First-principles data

LiPbCoH6 (P3m1)
functional: r2SCAN
remark: doubtful
hole effective mass (harmonic mean over directions): 3.217 m₀

tetragonal TiCdN2 (I-42d, no. 122), fixed ZnTiN2 cell
functional: MS1
hole effective mass (harmonic mean over directions): 0.749 m₀

monoclinic ordered Ga0.25Sc0.75N (C2/m, no. 12)
functional: r2SCAN
hole effective mass (harmonic mean over directions): 0.486 m₀

tetragonal Ti2GeSiO8 (I-4, no. 82), fixed Zr2GeSiO8 cell
functional: r2SCAN
remark: doubtful
hole effective mass (harmonic mean over directions): 1.880 m₀